1. SrFeH8 in P42/nmc: DFT (PBE) total magnetic moment per atom 0.00 Bohr magnetons per atom
2. Eu3Ge4 in Immm: DFT (PBE) total magnetic moment per atom 1.08 Bohr magnetons per atom
3. GeVO4 in Pmmm: r2SCAN+U (remark: the magnetic order is undecided) total magnetic moment per atom 0.17 Bohr magnetons per atom
4. Li4Cr3MoO8 in R-3m: HSE06 hybrid DFT total magnetic moment per atom 0.38 Bohr magnetons per atom
5. stannic fluoride in I4/mmm: optB86b-vdW total magnetic moment per atom 0.00 Bohr magnetons per atom
6. CaTi2O5 in P-1: r2SCAN meta-GGA total magnetic moment per atom 0.00 Bohr magnetons per atom
7. U4As3S5 in P-42m: r2SCAN meta-GGA (remark: the magnetic order is undecided) total magnetic moment per atom 0.88 Bohr magnetons per atom
8. LiCrGeO4 in Imma: r2SCAN meta-GGA total magnetic moment per atom 0.00 Bohr magnetons per atom
9. GeICl in P3m1: r2SCAN+D4 total magnetic moment per atom 0.00 Bohr magnetons per atom
10. CuZn2BS4 in I-42m: HSEsol total magnetic moment per atom 0.00 Bohr magnetons per atom
11. Rb2NiMnBr6 in P4/mbm: r2SCAN+U+rVV10 total magnetic moment per atom 0.00 Bohr magnetons per atom
12. CoV2O5F2 in C2/m: r2SCAN+U total magnetic moment per atom 0.00 Bohr magnetons per atom
13. Li2AuF5 in C2/m: r2SCAN meta-GGA total magnetic moment per atom 0.00 Bohr magnetons per atom
14. HgCoGeS4 in I-42m: r2SCAN meta-GGA total magnetic moment per atom 0.00 Bohr magnetons per atom
15. MgCu2-type NdPt2: DFT (PBE) (remark: 4f moments left out) total magnetic moment per atom 0.00 Bohr magnetons per atom; vs observed: saturation moment per atom = 0.703 μB
16. Cu3FePdO8 in C2: r2SCAN meta-GGA total magnetic moment per atom 0.00 Bohr magnetons per atom
17. Na3(BF4)F2 in C2/m: r2SCAN meta-GGA total magnetic moment per atom 0.00 Bohr magnetons per atom
18. Cu5Be3Zn2 in P4/mmm: r2SCAN meta-GGA total magnetic moment per atom 0.00 Bohr magnetons per atom
19. HoBiSe in P4/nmm: r2SCAN meta-GGA (remark: 4f moments left out) total magnetic moment per atom 0.00 Bohr magnetons per atom
20. nickel ditelluride in Pa-3: r2SCAN+rVV10 total magnetic moment per atom 0.00 Bohr magnetons per atom
21. Cs3CeF6 in Fm-3m: r2SCAN+U (remark: the magnetic order is undecided) total magnetic moment per atom 0.10 Bohr magnetons per atom
22. TlMnP3O9 in Pnma: r2SCAN meta-GGA total magnetic moment per atom 0.00 Bohr magnetons per atom
23. LiSrAs in P-6m2: r2SCAN meta-GGA total magnetic moment per atom 0.00 Bohr magnetons per atom
24. CrAsS in P21/c: r2SCAN meta-GGA total magnetic moment per atom 1.00 Bohr magnetons per atom